Calculated properties

3C-SiC (space group F-43m), Ge on Si's site, neutral, 1e20 defects/cm³, 300 K, relaxation-time approximation
functional: r²SCAN + T-matrix and Boltzmann transport
remark: this method missed its lab check; may not be converged in the phonon mesh
50% accumulation frequency of the lattice thermal conductivity: 2.8 THz
phonon mean free path ℓ at which the normalised accumulated κ is 50%: 1000 nm